Calculated properties

orthorhombic Fe2BaTe3 (Cmcm) by LDA => volume 26 Å³ per atom
Hg2O (Pn-3m), at 2 GPa by MACE-MPA-0 (machine-learned potential) => volume 23 Å³ per atom
MgZnSi2O6 (R3) by BLYP => energy of formation -2.5 eV per atom
paraelectric lithium niobate, P = 12 GPa by PBE (remark: doubtful) => hole mass (harmonic mean over directions) 0.812 m_e